Si(100)-(2×1), with one OH and one H on each dimer, and every OH on the same side of the row, C atom (in CH2O2; bonded to H and 2 O, and to Si of the surface) of reacted HCOOH (inserted into a surface Si-Si bond), coverage 0.85 per nm² | HSE06 ΔSCF on r2SCAN+rVV10 geometries (remark: not checked against measurements; other products may be lower) | core-level C 1s binding-energy shift (relative to C bonded to H and 2 O in gaseous HCOOH) -4.21 eV
bare Mo(110) surface, C atom (bonded to O and Mo; one of 3 alike) of intact adsorbed Mo(CO)6, surface coverage 0.89 nm⁻² | RPBE ΔSCF on r2SCAN+rVV10 geometries (remark: not checked against measurements; partly dissociated, with a bond stretched by over 18%) | core-level C 1s binding-energy shift (relative to C bonded to O and Mo in gaseous hexacarbonylmolybdenum, after adding the adsorbate-free surface's work function) -2.76 eV
bare Co(0001) surface, C atom (bonded to 2 O and C) of intact adsorbed acetic acid, surface coverage 1.19 nm⁻² | r2SCAN ΔSCF on r2SCAN+rVV10 geometries (remark: not checked against measurements) | core-level C 1s binding-energy shift (relative to C bonded to 2 O and C in gaseous AcOH, after adding the adsorbate-free surface's work function) -2.79 eV | initial-state part of the C 1s shift (relative to C bonded to 2 O and C in gaseous AcOH, after adding the adsorbate-free surface's work function) 2.28 eV | final-state (screening) part of the C 1s shift (relative to C bonded to 2 O and C in gaseous AcOH, after adding the adsorbate-free surface's work function) -5.07 eV
Si₀.₅Ge₀.₅(100)-(2×1) with the dangling bond of every dimer atom saturated by one H, C atom (in CO; bonded to O, and to Si and Ge of the surface) of reacted CO (inserted into a surface Ge-Si bond), surface coverage 0.82 nm⁻² | PBEsol ΔSCF on r2SCAN+rVV10 geometries (remark: not checked against measurements; one random arrangement of the alloy; other products may be lower; less sure, as electrons probably drifted into a level that the hole pulls down) | core-level C 1s binding-energy shift (relative to C bonded to O in gaseous CO) -6.11 eV
silanol-terminated SiO₂ (α-cristobalite, (101) face) with 4.9 single ≡Si–OH sites per nm², C atom (in C8H23HfN4; bonded to 2 H, N and C; one of 2 alike) of the adsorbed product of the step O-Hf(NEtMe)3* + Me2NNH2 → O-Hf(NEtMe)2(NHNMe2)* + HNEtMe (earlier: Hf(NEtMe)4 binds at O-H and loses NEtMe as HNEtMe), surface coverage 0.61 nm⁻² | r2SCAN ΔSCF on r2SCAN+rVV10 geometries (remark: not checked against measurements; the product may have lower forms) | core-level C 1s binding-energy shift (relative to C bonded to 2 H, N and C in gaseous Hf(NEtMe)4) -0.32 eV | initial-state part of the C 1s shift (relative to C bonded to 2 H, N and C in gaseous Hf(NEtMe)4) 0.31 eV | final-state (screening) part of the C 1s shift (relative to C bonded to 2 H, N and C in gaseous Hf(NEtMe)4) -0.63 eV
bare (0001) β-Si₃N₄, C atom (in CH3; bonded to 3 H, and to Si of the surface; one of 2 alike) of reacted AlMe2Cl (split into Al (on N), 2 × CH3 (on Si) and Cl (on Si)), surface coverage 0.67 nm⁻² | PBEsol ΔSCF on r2SCAN+rVV10 geometries (remark: not checked against measurements; the surface is metastable, as it has a lower form; other products may be lower) | core-level C 1s binding-energy shift (relative to C bonded to 3 H and Al in gaseous AlMe2Cl) -0.55 eV
bare C54-phase TiSi₂(001), C atom (bonded to 3 H and C; one of 2 alike) of intact adsorbed iPrOH, surface coverage 0.64 nm⁻² | RPBE ΔSCF on r2SCAN+rVV10 geometries (remark: not checked against measurements; the thin slab distorts; the surface is metastable, as it has a lower form; the hole is probably overscreened in this small cell) | core-level C 1s binding-energy shift (relative to C bonded to 3 H and C in gaseous iPrOH, after adding the adsorbate-free surface's work function) -0.92 eV
GaN(101̄0) surface with every topmost Ga capped by one NH₂ and every topmost N by one H, C atom (in C6H6N; bonded to N and 2 C) of the adsorbed product of the step NH2* + aniline → NHPh* + NH3, surface coverage 1.01 nm⁻² | r2SCAN ΔSCF on r2SCAN+rVV10 geometries (remark: not checked against measurements; the product may have lower forms) | core-level C 1s binding-energy shift (relative to C bonded to N and 2 C in gaseous aniline) -1.78 eV | initial-state part of the C 1s shift (relative to C bonded to N and 2 C in gaseous aniline) -0.43 eV | final-state (screening) part of the C 1s shift (relative to C bonded to N and 2 C in gaseous aniline) -1.35 eV